DFT results

| crystal | space group | theory | spin Hall conductivity in r2SCAN with the spin along its own flow [ħ/e S/cm] | spin Hall conductivity in r2SCAN [ħ/e S/cm] |
|---|---|---|---|---|
| Pd₇Au₄Cd | P1̄, No. 2 | r2SCAN, intrinsic part, bands filled at 300 K | 119 | 578 |
| Ra₃OsO₇ | P4/mbm, No. 127 | r2SCAN, intrinsic part, bands filled at 300 K | 2 | 1 |